DFT results

[ωB97X-D3(BJ)] gaseous Ru(OH)2⁻, quartet, anion of: dihydroxoruthenium: Ru–O distance (center to ligand) = 1.977 Å, angle O-Ru-O = 178 deg
[ωB97X-D3(BJ)] gas-phase protolysis Ru(EtCp)(dmpd) + HCOOH → Ru(EtCp)(HCOO) + Hdmpd, Hdmpd: 2,4-dimethyl-1,3-pentadiene, dmpd: 2,4-dimethylpentadienyl: newly formed Ru–O bond distance in product 1 = 2.17 Å, Mayer bond order (MBO) of the newly formed Ru–O bond in the first product = 0.77, first product's Hirshfeld charge on ruthenium = 0.37 e, H-C bond length in the second product (bond formed by the reaction) = 1.10 Å, H–C Mayer bond order in the second product (new bond) = 0.96